Simulation summary

## clean TiN(100), tricarbonyl(trimethylenemethane)ruthenium adsorbed on a full inhibitor layer of 1-octanethiol (bound by OctSH → C8H17S* + ½ H2; 5.6 per nm²), less one molecule per cell,, simulation cell cross-section 1.78 nm²
rev-vdW-DF2//r2SCAN+rVV10 results
remark: not checked against measurements; its electronic state is in doubt; the reference layer relaxed to a lower form
molecular adsorption energy (negative if bound): -0.39 eV

## clean Cu(111), (tert-butylimido)tris(dimethylamido)tantalum adsorbed on a full inhibitor layer of butanethiol (bound by BuSH → C4H9S* + ½ H2; 6.1 per nm²), less one molecule per cell,, simulation cell cross-section 1.48 nm²
rev-vdW-DF2//r2SCAN+rVV10 results
remark: not checked against measurements
molecular adsorption energy (negative if bound): -0.59 eV

## pristine cubic TaN(100), distorted, reaction Ru(EtCp)(dmpd) → C14H19Ru* + H* (by C-H scission, on the surface's metal atoms; Ru(EtCp)(dmpd) = (2,4-dimethylpentadienyl)(ethylcyclopentadienyl)ruthenium), in-plane cell area 1.54 nm², pressure of the gas 10 Pa
transition-state theory on rev-vdW-DF2//r2SCAN+rVV10 results
remark: this method missed its lab check on sticking probabilities; a higher saddle may lie on the way; a structure isn't fully relaxed; its electronic state is in doubt; other bonds change too; the ideal slab's distortion is peculiar to this cell
log10 of the reverse rate constant in s⁻¹ (250 °C): 5.1
log10 of the reaction probability per collision (250 °C): 0.0

## amorphous HfO₂ with 6.7 OH/nm², 1-octanethiol adsorbed, simulation cell cross-section 2.39 nm²
rev-vdW-DF2//r2SCAN+rVV10 results
remark: not checked against measurements; one patch of a glass that a learned potential made
molecular adsorption energy (negative if bound): -1.27 eV

## OH-terminated disordered RuO₂ layer on Ru(0001) at 3.8 OH/nm², modelling native ruthenium oxide, reaction Ru(EtCp)2 → C14H17Ru* + H* (by C-H scission; Ru(EtCp)2 = bis(ethylcyclopentadienyl)ruthenium) at a full inhibitor layer of bis(dimethylamino)dimethylsilane (bound by SiMe2(NMe2)2 + H* → SiC4H12N* + C2H7N; 1.9 per nm²), less one molecule per cell,, in-plane cell area 1.57 nm², pressure of the gas 10 Pa
transition-state theory on rev-vdW-DF2//r2SCAN+rVV10 results
remark: not checked against measurements; an unconfirmed saddle; its electronic state is in doubt; one patch of a glass that a learned potential made; the product can fall back, so it assumes a further step that takes 1 s; with estimated vibrations
log10 of the net rate per site in s⁻¹, ignoring competing reactions (150 °C): -19.1
log10 of the net rate per site in s⁻¹, ignoring competing reactions (250 °C): -18.2
log10 of the net rate per site in s⁻¹, ignoring competing reactions (350 °C): -17.6

## bare NiSi(010), in the setting Pnma, whose b is the shortest axis, reaction C5H14NSi* → CH2* + C4H12NSi* at a full inhibitor layer of (dimethylamino)trimethylsilane (bound by SiMe3(NMe2) → SiC5H14N* + ½ H2; 0.9 per nm²), 1.13 nm² cell
r2SCAN+rVV10 results
remark: this method missed its lab check on layers' densities and losses; the slab has a lower form
activation barrier: 2.07 eV

## bare W(110), reaction [C3H2N2]H* + MoCl5 → [C3H2N2]MoCl4* + HCl at a full inhibitor layer of imidazole (bound by imidazole → C3H3N2* + ½ H2; 6.1 per nm²), 1.48 nm² cell
rev-vdW-DF2//r2SCAN+rVV10 results
remark: not checked against measurements; from a constrained structure, not a true saddle
transition-state energy (relative to the separated reactants): -0.48 eV

## (101)-oriented α-cristobalite SiO₂ with single ≡Si–OH groups at a surface concentration of 4.9 nm⁻², reaction O-[C3H9Si]* + HfCl4 → O-HfCl3* + [C3H9Si]Cl at a full inhibitor layer of (dimethylamino)trimethylsilane (bound by SiMe3(NMe2) + H* → SiC3H9* + C2H7N; 2.5 per nm²), simulation cell cross-section 1.63 nm²
r2SCAN+rVV10 results
remark: not checked against measurements
transition-state energy (relative to the separated reactants): 1.10 eV
reaction energy (from the separated reactants to the separated products): -0.29 eV

## bare Mo(110), reaction MoF6 → MoF6* (between the inhibitors) at a full inhibitor layer of butanal (bound by butanal → C4H7O* + ½ H2; 5.9 per nm²), less one molecule per cell,, 1.54 nm² cell, gas at 10 Pa
transition-state theory on r2SCAN+rVV10 results
remark: not checked against measurements; from a constrained structure, not a true saddle; other bonds change too; the adsorbed precursor is ionized, so this holds only at about one per cell; the top may be a constrained point on the way into the layer; with estimated vibrations
log10 of the net rate per site in s⁻¹, ignoring competing reactions (250 °C): 4.2
log10 of the net rate per site in s⁻¹, ignoring competing reactions (400 °C): 4.1
log10 of the net rate per site in s⁻¹, ignoring competing reactions (550 °C): 4.1

## amorphous Si₃N₄ film surface with NH₂ and NH site densities of 4.3 and 4.3 nm⁻², respectively, reaction N-H* + Rh(acac)3 → N-Rh(acac)2* + Hacac (Rh(acac)3 = tris(acetylacetonato)rhodium), in-plane cell area 2.33 nm², pressure of the gas 10 Pa
transition-state theory on r2SCAN+rVV10 results
remark: not checked against measurements; its edge-sharing tetrahedra may be unusually reactive; one patch of a glass that a learned potential made; the slab has a lower form
Arrhenius activation energy of desorption of the gaseous product (250 °C): 1.21 eV
log10 of the prefactor of desorption of the gaseous product in s⁻¹ (250 °C): 19.3
log10 of the rate constant of desorption of the gaseous product in s⁻¹ (250 °C): 7.7

## clean Ru(0001), reaction HfCp2Me2 → C12H15Hf* + H* (by C-H scission; HfCp2Me2 = bis(cyclopentadienyl)dimethylhafnium) at a full inhibitor layer of aniline (bound by aniline → C6H6N* + ½ H2; 1.9 per nm²), less one molecule per cell,, in-plane cell area 1.57 nm², pressure of the gas 10 Pa
transition-state theory on r2SCAN+rVV10 results
remark: not checked against measurements; with estimated vibrations
Arrhenius activation energy of the reaction from the adsorbed state (250 °C): 0.57 eV
log10 of the prefactor of the reaction from the adsorbed state in s⁻¹ (250 °C): 13.1
log10 of the rate constant of the reaction from the adsorbed state in s⁻¹ (250 °C): 7.6
log10 of the reverse rate constant in s⁻¹ (250 °C): 1.7
log10 of the reaction probability per collision (250 °C): 0.0

## Cu₂O(100) bearing 5.6 bridging OH per nm², as a model of copper's native oxide, with the product of MoOCl₄ reacting at O-H* to give O-MoOCl₃* and HCl, reaction MoOCl3* + H2 → MoHCl3(OH)*, in-plane cell area 1.43 nm², pressure of the gas 10 Pa
transition-state theory on HSE06-D3(BJ)//r2SCAN+rVV10 results
remark: not checked against measurements; its electronic state is in doubt; the precursor's own reaction is doubtful; with estimated vibrations
log10 of the rate constant of the reaction from the adsorbed state in s⁻¹ (250 °C): -6.6